First-principles data

| compound | theory | result |
|---|---|---|
| SrTiO3(100) on BaMoO4(001) | r²SCAN+rVV10 | W_sep 1.19 J/m^2; shortest interatomic distance across the interface 2.18 Å; interface dipole 0.731 eV |
| Ba2ZnBi2(110) covered by tetragonal GeO2(110) | r²SCAN+rVV10 with HSE06 band edges | hole barrier from the film into the substrate -3.71 eV; electron barrier from the substrate into the film 0.00593 eV |